DFT (PBEsol) predicts that Nb3TiO8 [P2/m] (-0.75% uniaxial strain along [001]) has a lattice constant a of 4.845 Å, a lattice constant b of 2.923 Å, a lattice constant c of 9.562 Å, a density of 5.574 g/cm³, a mean distance to the nearest neighbour of 1.990 Å and a shortest distance from Nb to its first shell of neighbours of 2.005 Å. DFT (PBE) gives Pb2AsTaO6 [P4/mmm] (under an applied pressure of 8 GPa) a lattice constant a of 4.028 Å, a lattice constant c of 8.148 Å, a density of 9.625 g/cm³, a mean distance to the nearest neighbour of 2.140 Å and a mean distance from the As site to its 6 nearest neighbours of 2.047 Å. DFT (PBE) predicts that InCu2ScO4 [P-3m1] (-1% (0001) biaxial strain) has a lattice constant a of 3.269 Å, a lattice constant c of 11.65 Å, a density of 5.404 g/cm³, a mean distance to the nearest neighbour of 1.926 Å, a shortest distance from Cu to its first shell of neighbours of 1.840 Å and a longest distance from Cu to its first shell of neighbours of 1.859 Å. rev-vdW-DF2 gives NbFeSe4 [P-6m2] a lattice constant a of 3.389 Å, a lattice constant c of 12.23 Å, a density of 6.342 g/cm³, a mean distance to the nearest neighbour of 2.509 Å, a shortest distance from Fe to its first shell of neighbours of 2.425 Å and a longest distance from Fe to its first shell of neighbours of 2.425 Å. r2SCAN meta-GGA gives NiCo2Si6 [P-3m1] (under an applied pressure of 16 GPa) a lattice constant a of 3.671 Å, a lattice constant c of 9.042 Å, a density of 5.429 g/cm³, a mean distance to the nearest neighbour of 2.233 Å, a shortest distance from Si to its first shell of neighbours of 2.215 Å and a longest distance from Si to its first shell of neighbours of 2.602 Å. PBE+U gives NiSnBO4 [Cmce] a lattice constant a of 11.13 Å, a lattice constant b of 8.965 Å and a lattice constant c of 6.466 Å. r2SCAN meta-GGA predicts that GaInTe2 [I222] (under an applied pressure of 4 GPa) has a lattice constant a of 6.817 Å, a lattice constant b of 7.990 Å, a lattice constant c of 8.042 Å, a density of 6.668 g/cm³, a mean distance to the nearest neighbour of 2.830 Å and a shortest distance from Ga to its first shell of neighbours of 2.639 Å. DFT (PBE) predicts that simple cubic elemental silicon (under an applied pressure of 10 GPa) has a lattice constant a of 2.465 Å, a density of 3.112 g/cm³, a mean distance to the nearest neighbour of 2.465 Å and a shortest distance from Si to another atom of 2.465 Å. In experiments on Si (cubic, Fd-3m) at ambient pressure, the density is 2.33 g/cm³ (298 K). DFT (PBE) gives AlGa3Sb4 [P3m1] (at 6 GPa) a lattice constant a of 4.236 Å, a lattice constant c of 13.96 Å, a density of 5.536 g/cm³, a mean distance to the nearest neighbour of 2.600 Å, a shortest distance from Ga to its first shell of neighbours of 2.598 Å and a longest distance from Ga to its first shell of neighbours of 2.607 Å. DFT (PBEsol) gives MoTiN2 [Pmm2] a lattice constant a of 2.752 Å, a lattice constant b of 2.845 Å, a lattice constant c of 4.910 Å, a density of 7.423 g/cm³, a mean distance to the nearest neighbour of 2.130 Å and a shortest distance from N to its first shell of neighbours of 2.130 Å. DFT (PBEsol) gives CdMg2Cu3Sb4 [P-42m] (under an applied pressure of 4 GPa) a lattice constant a of 5.864 Å, a lattice constant c of 6.584 Å, a density of 6.152 g/cm³, a mean distance to the nearest neighbour of 2.622 Å, a shortest distance from Sb to its first shell of neighbours of 2.528 Å and a longest distance from Sb to its first shell of neighbours of 2.842 Å. DFT (PBEsol) gives FeCo [P21/m] a lattice constant a of 2.432 Å, a lattice constant b of 3.947 Å, a lattice constant c of 4.629 Å, a density of 8.724 g/cm³, a mean distance to the nearest neighbour of 2.395 Å and a β of the conventional cell of 100.5 °. Experiment gives FeCo (phase not stated) a density of 8.031 g/cm³. DFT (PBEsol) gives lanthanum lutetium oxide [R-3c] (under an applied pressure of 16 GPa) a lattice constant a of 5.818 Å, a lattice constant c of 13.53 Å, a density of 9.093 g/cm³, a mean distance to the nearest neighbour of 2.151 Å, a shortest distance from La to its first shell of neighbours of 2.268 Å and a longest distance from La to its first shell of neighbours of 2.268 Å. DFT (PBE) predicts that Al3In2Sc3N8 [Cm] (+1.5% (010) biaxial strain) has a lattice constant a of 9.959 Å, a lattice constant b of 4.423 Å, a lattice constant c of 9.005 Å, a density of 5.235 g/cm³, a mean distance to the nearest neighbour of 2.107 Å and a shortest distance from In to its first shell of neighbours of 2.220 Å. DFT (PBE) predicts that silver cobaltite [P4/mmm] (under an applied pressure of 4 GPa) (remark: not the ground state) has a lattice constant a of 3.078 Å, a lattice constant c of 4.688 Å, a density of 7.432 g/cm³, a mean distance to the nearest neighbour of 2.177 Å, a shortest distance from Ag to its first shell of neighbours of 2.177 Å and a longest distance from Ag to its first shell of neighbours of 2.344 Å. DFT (PBEsol) gives hafnium zirconate [Cmmm] (under an applied pressure of 4 GPa) a lattice constant a of 6.780 Å, a lattice constant b of 6.793 Å, a lattice constant c of 3.209 Å, a density of 7.498 g/cm³ and a mean distance to the nearest neighbour of 2.069 Å.